First-principles data

TASK gives oxygen vacancy near the a-SiO2/a-InGaZnO4 interface (3.1 Å from interface 2 in a-InGaZnO4, coordinated by 1 Ga, 1 In and 1 Zn) (remark: one site in one model; the glass itself may hold the carrier; not converged with the cell's size; a lower structure may be missing; the same calculation in HSE06 missed its lab check) a defect level (+2/0) above E_V of a-InGaZnO4 of 1.54 eV.
TASK predicts that missing O atom with N added, near the boundary of amorphous Al2O3 on amorphous InGaZnO4 (z = 0.2 Å into amorphous InGaZnO4, with z = 0 at interface 1) (remark: one site in one model; a metastable level in HSE06; the glass itself may hold the carrier; includes a wider rearrangement of the stack; the same calculation in HSE06 missed its lab check) has a defect level (+4/+3) above E_V of a-InGaZnO4 of 0.95 eV.